Within PBEsol, tetragonal Pd5MnAs (P4/mmm) (remark: not the ground state) is found to have a lattice constant a of 3.933 Å, a lattice parameter c of 6.865 Å, a crystallographic density D_x of 10.35 g cm⁻³, an average nearest-neighbour interatomic distance of 2.556 Å, a d_min(Pd–first shell) of 2.478 Å and a longest Pd bond length in the first coordination shell of 3.016 Å.
Within evGW@r2SCAN, triclinic C4H4Cl2 (P-1) (at 6 GPa) is found to have a calculated E_g^dir of 4.583 eV.